monoclinic vanadyl phosphate (space group C2/m) was studied in TASK, where its excess of the minimum direct energy gap over E_g (DFT, TASK functional) equals 0.07 eV.